Calculated properties

Calculations on CrSi2 (space group P6422) with DFT (PBEsol) yield a direction-averaged hole mass mh (harmonic mean) of 1.052 m_0. Experimentally, CrSi2 (P6422) has a hole mass of 3.2 m_e (C40, density-of-states).
Calculations on cotunnite-type SnCl₂ with GLLB-SC yield a direction-averaged hole mass mh (harmonic mean) of 1.306 m_0.
With vdW-DF-cx, we obtain for La2PbHfO6 (space group R-3) (at 2 GPa) a direction-averaged hole mass mh (harmonic mean) of 0.901 m_0.
Calculations on orthorhombic ordered W₀.₇₅Mo₀.₂₅Se₂ (space group No. 25) with vdW-DF yield a direction-averaged hole mass mh (harmonic mean) of 0.844 m_0.
Calculations on cubic ordered Ba₀.₅Sr₀.₅TiO₃ (space group No. 225) (+1% biaxial strain in the (001) plane) with DFT (r2SCAN) (remark: doubtful) yield a direction-averaged hole mass mh (harmonic mean) of 1.188 m_0.
With DFT-LDA, we obtain for monoclinic ordered GeSe₀.₅Te₀.₅ (space group No. 8) (remark: doubtful) a direction-averaged hole mass mh (harmonic mean) of 0.078 m_0.
Calculations on AlIn2GaO6 (space group R3) with DFT (PBEsol) (remark: doubtful) yield a direction-averaged hole mass mh (harmonic mean) of 1.849 m_0.
With DFT-LDA, we obtain for orthorhombic ZnK₄P₂ (space group No. 20) (+3% biaxial strain in the (001) plane) (remark: doubtful) a direction-averaged hole mass mh (harmonic mean) of 1.365 m_0.